First-principles data

Hf3Ni4Sb4 (I-42m)
functional: r2SCAN meta-GGA
nearest-neighbour Hf–Ni distance: 2.56 Å
nearest-neighbour Ni–Sb distance: 2.57 Å